Calculated properties

According to HISS, a germanium vacancy defect in argutite (GeO$_2$) (M$_{tot}$ = 1 μ_B at q = -1, M$_{tot}$ = 2 μ_B at q = -2, metastable state at q = -1) (remark: may be a broken-symmetry spin state) has a mass-weighted displacement ΔQ between the charge states (-1/-2) of 2.25 amu^½ Å and a largest displacement of an atom between the charge states (-1/-2) of 0.17 Å.
At the DD-r²SCAN level, a pair made of an oxygen vacancy defect and a scandium substitutional on hafnium in ordered Hf$_{0.5}$Zr$_{0.5}$O$_2$ [Pc, no. 7] (2Hf+1Zr-coordinated O site (mean 2.11 Å), net spin polarization 1 μB in the +2 charge state and 0 μB in the +1 charge state) shows a mass-weighted displacement ΔQ between the charge states (+2/+1) of 2.80 amu^½ Å and a largest displacement of an atom between the charge states (+2/+1) of 0.18 Å.
According to HISS, a boron-vacancy complex in Ge (total magnetic moment 0 μB for q = -1 and 1 μB for q = -2) (remark: the spin is unsure; the pair isn't bound at some charges) has a mass-weighted displacement ΔQ between the charge states (-1/-2) of 2.94 amu^½ Å and a largest displacement of an atom between the charge states (-1/-2) of 0.14 Å.
According to HSE06, a tantalum interstitial defect in beta-N$_4$Si$_3$ (total magnetic moment 2 μB for q = +1 and 1 μB for q = 0) has a mass-weighted displacement ΔQ between the charge states (+1/0) of 1.06 amu^½ Å and a largest displacement of an atom between the charge states (+1/0) of 0.07 Å.
According to HISS, interstitial C next to interstitial O in 4H-SiC [P63mc] (net spin 0 μB at charge +2 and 1 μB at charge +1) has a mass-weighted displacement ΔQ between the charge states (+2/+1) of 0.74 amu^½ Å and a largest displacement of an atom between the charge states (+2/+1) of 0.08 Å.
At the HSE06 level, interstitial H near the a-La$_2$O$_3$/a-SiO$_2$ interface (host a-SiO$_2$, depth from interface 2: 3.5 Å, bonded neighbors: 1 O at q = +1, 1 Si at q = -1) (remark: one site in one model; not converged with the cell's size; its depth differs with its charge; this method missed its lab check; includes rebonding) shows a mass-weighted displacement ΔQ between the charge states (+1/-1) of 17.7 amu^½ Å.
According to DD-r²SCAN, a silver substitutional on silicon in alpha-quartz O$_2$Si (total magnetic moment 1 μB for q = 0 and 0 μB for q = -1) has a mass-weighted displacement ΔQ between the charge states (0/-1) of 12.17 amu^½ Å and a largest displacement of an atom between the charge states (0/-1) of 0.86 Å.
According to HSE06, Ga_Hf near the a-HfO$_2$/a-In$_3$GaZn$_2$O$_8$ interface (within a-HfO$_2$, 5.8 Å beyond interface 2, first shell of 6 O) (remark: one site in one model; involves a charge at which the stack's own anions bond to each other; this method missed its lab check; includes rebonding) has a mass-weighted displacement ΔQ between the charge states (+1/-1) of 9.9 amu^½ Å.
According to HISS, Al on Hf's site next to a vacancy of O in monoclinic HfO2 [P21/c] (on the O site with 3 Hf neighbours at a mean 2.08 Å, net spin 1 μB at charge +2 and 0 μB at charge +1, in a metastable form at charge +1) has a mass-weighted displacement ΔQ between the charge states (+2/+1) of 5.15 amu^½ Å and a largest displacement of an atom between the charge states (+2/+1) of 0.50 Å.
At the HSE06 level, a pair made of a sulfur substitutional and a bismuth substitutional in Si (total magnetic moment 0 μB for q = +1 and 1 μB for q = 0) (remark: it has rearranged away from the named sites) shows a mass-weighted displacement ΔQ between the charge states (+1/0) of 0.57 amu^½ Å and a largest displacement of an atom between the charge states (+1/0) of 0.06 Å.
At the DD-r²SCAN level, a lithium substitutional on aluminum in alpha-Al$_2$O$_3$ (total magnetic moment 1 μB for q = +1 and 0 μB for q = 0) shows a mass-weighted displacement ΔQ between the charge states (+1/0) of 1.65 amu^½ Å and a largest displacement of an atom between the charge states (+1/0) of 0.16 Å.
At the r2SCAN level, N on O's site in bixbyite In2O3 [Ia-3] (net spin 0 μB at charge +1 and 1 μB at charge 0) (remark: one charge is never the lowest (negative U)) shows a mass-weighted displacement ΔQ between the charge states (+1/0) of 5.53 amu^½ Å and a largest displacement of an atom between the charge states (+1/0) of 0.76 Å.
At the HSE06 level, an O vacancy near the interface of Al2O3 on In-terminated InP(001) (0.7 Å into the amorphous Al2O3 from interface 2, the lower cation-terminated (001) face of InP against Al2O3, at a site bonded to 2 Al + 1 In) (remark: one site in one model; a metastable level; a lower structure may be missing; this method missed its lab check; includes rebonding) shows a mass-weighted displacement ΔQ between the charge states (+2/+1) of 11.5 amu^½ Å.
According to HSE06, a C vacancy near the interface of Al2O3 on 4H-SiC(0001) (1.4 Å into the 4H-SiC from interface 1, the Si face, (0001), of 4H-SiC against Al2O3, at a site bonded to 4 Si) (remark: one site in one model; the defect moves or rebonds away from this site; this method missed its lab check; includes rebonding) has a mass-weighted displacement ΔQ between the charge states (+2/0) of 12.3 amu^½ Å.
At the HISS level, a pair made of a zinc vacancy defect and a gallium-on-zinc antisite in GaInO$_4$Zn [P2/m, no. 10] (no cation disorder, net spin moment per supercell 1 μB in charge state 0 and 0 μB in charge state -1) (remark: one charge is never the lowest (negative U)) shows a mass-weighted displacement ΔQ between the charge states (0/-1) of 2.86 amu^½ Å and a largest displacement of an atom between the charge states (0/-1) of 0.12 Å.
According to HISS, a pair made of a zinc vacancy defect and a nitrogen substitutional on oxygen in OZn (M$_{tot}$ = 2 μ_B at q = +1, M$_{tot}$ = 1 μ_B at q = 0, metastable state at q = +1) (remark: one charge is never the lowest (negative U)) has a mass-weighted displacement ΔQ between the charge states (+1/0) of 3.41 amu^½ Å and a largest displacement of an atom between the charge states (+1/0) of 0.20 Å.